## NbRu3TaW (Pm)
LAK results
density of states within about 0.2 eV of the Fermi level: 0.322 states/eV per atom

## In5Sr (P6/mmm)
LDA results
density of states within about 0.2 eV of the Fermi level: 0.468 states/eV per atom

## AgBaCuSr (F-43m)
r2SCAN results
density of states within about 0.2 eV of the Fermi level: 0.749 states/eV per atom
mean Fermi velocity: 4.921 10⁵ m/s
Drude plasma energy (mean over directions): 4.327 eV
resistivity times mean free path, ρλ (mean over directions): 14.17 10⁻¹⁶ Ω m²

## Ga2Se2Te (Immm), on the lattice of Sc2Se2Te
r2SCAN results
density of states within about 0.2 eV of the Fermi level: 0.561 states/eV per atom

## Al3MoRhRu3 (Amm2)
OFR2 results
density of states within about 0.2 eV of the Fermi level: 0.239 states/eV per atom

## V3Ge (P4/mmm)
WC results
density of states within about 0.2 eV of the Fermi level: 1.014 states/eV per atom
mean Fermi velocity: 2.202 10⁵ m/s

## GaNbZn2 (P4/mmm), -0.75% uniaxial strain along [100]
r2SCAN results
density of states within about 0.2 eV of the Fermi level: 0.196 states/eV per atom
mean Fermi velocity: 8.025 10⁵ m/s
energy relative to the unstrained cell: 0.598 meV/atom
uniaxial stress, positive in tension: -1.584 GPa

## manganese monophosphide (Cmcm)
LDA results
density of states within about 0.2 eV of the Fermi level: 0.734 states/eV per atom
mean Fermi velocity: 2.031 10⁵ m/s

## Fe3MnB2 (Fmm2)
optB86b-vdW results
density of states within about 0.2 eV of the Fermi level: 0.850 states/eV per atom
spin polarisation near the Fermi level: -10.93 %
largest spin moment on one atom: 1.944 μB

## Si2Te (Cmcm), at 8 GPa
LDA results
density of states within about 0.2 eV of the Fermi level: 0.267 states/eV per atom

## CuIn3La4 (Pmm2), -0.5% uniaxial strain along [010]
HSE06 results
density of states within about 0.2 eV of the Fermi level: 0.711 states/eV per atom
energy relative to the unstrained cell: 0.077 meV/atom
uniaxial stress, positive in tension: -0.210 GPa

## CGeSn2 (P6_3mc), -3.6% biaxial strain in the (10-10) plane, other dimensions held
PBEsol results
density of states within about 0.2 eV of the Fermi level: 0.196 states/eV per atom
energy relative to the unstrained cell: 35.52 meV/atom
mean in-plane stress, positive in tension: -7.887 GPa

## Ti2IrSi2 (Immm)
r2SCAN results
density of states within about 0.2 eV of the Fermi level: 0.754 states/eV per atom
Drude plasma energy (mean over directions): 3.829 eV
resistivity times mean free path, ρλ (mean over directions): 11.17 10⁻¹⁶ Ω m²

## InTi3 (P4/mmm)
SCAN results
density of states within about 0.2 eV of the Fermi level: 1.354 states/eV per atom
mean Fermi velocity: 2.379 10⁵ m/s

## dititanium nitride (R-3m), on the lattice of Hf2N
PBEsol results
density of states within about 0.2 eV of the Fermi level: 0.963 states/eV per atom
mean Fermi velocity: 2.616 10⁵ m/s

## AgAl6Ti (P4/mmm), on the lattice of TiCuAl6
HISS results
density of states within about 0.2 eV of the Fermi level: 0.429 states/eV per atom

## SrAlF6 (Fm-3m), on the lattice of CaAlF6
LDA results
density of states within about 0.2 eV of the Fermi level: 1.389 states/eV per atom

## CoB (Cmcm), +2.25% shear strain between [010] and [100]
HSE06 results
density of states within about 0.2 eV of the Fermi level: 0.178 states/eV per atom
mean Fermi velocity: 4.635 10⁵ m/s
energy relative to the unstrained cell: 2.172 meV/atom
shear stress: 4.112 GPa

## Ta5Pd (Cmmm)
PBEsol results
density of states within about 0.2 eV of the Fermi level: 0.857 states/eV per atom
shear modulus (Hill average): 71.57 GPa
Young's modulus (Hill average): 193.1 GPa
Poisson's ratio (Hill average): 0.349
longitudinal speed of sound in a polycrystal: 4.339 km/s
transverse speed of sound in a polycrystal: 2.089 km/s

## ZrVC (Cmmm)
AM05 results
density of states within about 0.2 eV of the Fermi level: 0.675 states/eV per atom

## TaW5 (Cmmm), -1.2% uniaxial strain along [001]
HSE06 results
density of states within about 0.2 eV of the Fermi level: 0.260 states/eV per atom
energy relative to the unstrained cell: 2.634 meV/atom
uniaxial stress, positive in tension: -4.645 GPa

## BaPtSr (I4mm), on the lattice of BaSrCu
HISS results
density of states within about 0.2 eV of the Fermi level: 0.530 states/eV per atom

## Cu2HgSe3SnTe (Cm), -1.5% biaxial strain in the (010) plane
rVV10 results
density of states within about 0.2 eV of the Fermi level: 0.094 states/eV per atom

## Mo3Cu (P2/m)
PBEsol results
density of states within about 0.2 eV of the Fermi level: 0.786 states/eV per atom
mean Fermi velocity: 4.042 10⁵ m/s
shear modulus (Hill average): 77.80 GPa
Young's modulus (Hill average): 211.1 GPa
Poisson's ratio (Hill average): 0.356
longitudinal speed of sound in a polycrystal: 5.893 km/s